DFT results

When KCa(NH2)3 (P2_1/c) is calculated with r2SCAN, the highest longitudinal-optic (LO) polar mode frequency is 3481 cm⁻¹. We ran r2SCAN+rVV10 on rocksalt strontium monosulfide and found that its one-dimensional rms displacement of Sr atoms at 298 K is 0.090 Å and its one-dimensional rms displacement of S atoms at 298 K is 0.092 Å.